Calculated properties

## CsEuAt3 (Cmcm)
r²SCAN+rVV10 results
sizes of spin moments (with spin-orbit coupling, Eu): 6.93 μB

## USrRb2Se4 (P2/m, No. 10)
r²SCAN+rVV10 results
field gradient Vzz (Sr): 2.69 ×10²¹ V/m²
field gradient's asymmetry (Sr): 0.75
quadrupole coupling size (Sr): 19.8 MHz
highest NQR line (Sr): 3.15 MHz

## RhCo2Sr3O9 (C2, No. 5)
r²SCAN+U results
volume: 11.9 Å³ per atom

## VCrAl (C2/m)
r2SCAN results
formation energy: -0.19 eV per atom

## BiAgSrF6 (P42nm, No. 102)
r2SCAN results
gap slope with pressure: -71.5 meV/GPa
calculated gap slope with log volume: 3.65 eV
calculated least direct gap slope with log volume: 3.81 eV
hydrostatic bulk modulus: 51.1 GPa

## CoFe3P4 (Pm, No. 6)
r2SCAN results
states at the Fermi level: 0.19 per eV per atom

## PdMg3 (Cmcm, No. 63)
r2SCAN results
field gradient Vzz (Pd): -4.56 ×10²¹ V/m²
field gradient's asymmetry (Pd): 0.06
quadrupole coupling size (Pd): 72.8 MHz
highest NQR line (Pd): 21.8 MHz

## FeScC (C2/m, No. 12)
r2SCAN results
field gradient Vzz (C): 0.92 ×10²¹ V/m²
field gradient's asymmetry (C): 0.10

## CuRh9V2 (P4/mmm, No. 123)
r2SCAN results
unscreened plasma energy of free electrons: 5.09 eV
least unscreened plasma energy over polarisations: 4.31 eV
lowest plasmon: 9.33 eV
plasmonic quality −ε1/ε2 at 633 nm: 0.59
sunlight absorbed by an opaque piece: 24 %
daylight through a 10 nm film: 7 %

## NiAgIn4 (P4/mmm)
r2SCAN results
mean Bader basin volume (Ni): 16.4 Å³
mean Bader basin volume (Ag): 22.6 Å³
mean Bader basin volume (In): 22.7 Å³

## Ca3Pd2In2 (Pbcm)
r2SCAN results
mean Bader charge (Ca): 1.36 e
mean Bader charge (Pd): -1.34 e
mean Bader charge (In): -0.70 e

## PtCoS4 (P2/m, No. 10)
r²SCAN+rVV10 results
shear modulus: 43.4 GPa
Young's modulus: 109 GPa
Poisson ratio: 0.25
density: 6.48 g/cm³
hydrostatic bulk modulus: 59.8 GPa
universal anisotropy index: 2.6